Calculated properties

crystal; space group; theory; remark; a [angstrom]; unit cell dimension c [angstrom]
Sr2CuAuIn4; Amm2, #38; r2SCAN; doubtful: the k-mesh, or the interpolation on it, may be too coarse; 7.768; 11.45